{"compound": "Si0.5Ge0.5(100), with OH on each dimer's Si and H on its Ge, on alternate sides of the row", "system": "surface Si atom (bonded to O and Ge, and to F and Cl of the adsorbate; 0.5 Å above the adsorbate-free surface's top heavy atom) beside reacted ClF3 (split into Cl (on Si) and 3 × F (on Si)), coverage 0.82 per nm²", "method": "r2SCAN+rVV10", "remark": "one random arrangement of the alloy; other products may be lower", "bond length Si-O [Å]": 1.65, "bond length Si-Ge [Å]": 2.35, "bond length Si-F (to the adsorbate) [Å]": 1.59, "bond length Si-Cl (to the adsorbate) [Å]": 2.04}
{"compound": "rutile GeO2", "space_group": "#136", "system": "silicon–vacancy complex (Si_Ge–V_O), 0 charge state, C_2v configuration", "method": "RPBE at r2SCAN's lattice", "bond length Si-O (the shortest at the defect) [Å]": 1.682}